DFT results

| Crystal | Case | Theory | Remark | Mean nearest-neighbour distance of zirconium [Å] | Shortest Zr nearest-neighbor distance [Å] | Length of the longest bond between zirconium and its nearest neighbours [Å] | Deviation of the zirconium position from the ideal site [Å] | Magnetic moment per impurity atom [μ_B] | Average distance from the original host atom to its nearest neighbors before substitution [Å] |
|---|---|---|---|---|---|---|---|---|---|
| Zr-substituted GaN (P63mc, Ga-site dopant fraction 6.25%, dopant concentration 2.7×10²¹ cm⁻³) | r2SCAN cell size and shape kept as before doping, periodically spaced neutral dopants, local point group 3m | r²SCAN | not checked against measurements | 2.053 | 2.047 | 2.069 | 0.01 | 0.28 | 1.948 |